DFT results

r²SCAN+rVV10 run on Er-doped polar orthorhombic HfO₂ (Pca2₁) with Er on 18.8% of cation sites and charge-compensating vacancies on 4.69% of O sites, σ = 0, single SQS configuration, Hf₂₆Er₆O₆₁ (remark: the polar phase is strongly distorted) finished: ECN(Er) = 7.0, mean bond distance of Er to its bonded neighbours = 2.292 Å, ECN(Hf) = 6.5, mean bond distance of Hf to its bonded neighbours = 2.126 Å, ECN(O) = 3.4, mean bond distance of O to its bonded neighbours = 2.148 Å
r²SCAN+rVV10 run on Er-doped monoclinic Hf₀.₅Zr₀.₅O₂ (P21/c) with Er on 6.25% of cation sites and charge-compensating vacancies on 1.56% of O sites, lattice-matched to the polar phase's (001) plane under -2% biaxial strain, own minimum-energy orientation, cation disorder from a single Hf₁₅Zr₁₅Er₂O₆₃ SQS finished: ECN(Er) = 6.7, mean bond distance of Er to its bonded neighbours = 2.237 Å, ECN(Hf) = 6.5, mean bond distance of Hf to its bonded neighbours = 2.104 Å, ECN(Zr) = 6.5, mean bond distance of Zr to its bonded neighbours = 2.118 Å